Calculated properties

With HSE, we obtain for the (11-20) surface of In4P3As (R3m) (8.4 Å film) a theoretical band gap of 1.8 eV.
Calculations on the (10-10) surface of Mg3La3Pt2Pd (P-62m) (13.2 Å film) with HSE (remark: doubtful: it includes the strain energy of another functional's geometry) yield a surface energy γ of 1.0 J m-2.
With GGA-PBEsol, we obtain for a neutral manganese vacancy defect (Vac_Mn) in MnPd7 (#225) (32-atom cell) (remark: not the ground state) an average outward relaxation of the first-neighbor shell around the defect of -0.013 angstrom and a max. displacement of host atoms of 0.013 angstrom.
With LDA, we obtain for the (010) ordered Ga0.8Al0.2As surface (#8) (8.1 Å film) (remark: doubtful: it includes the strain energy of another functional's geometry) a surface energy γ of 0.8 J m-2.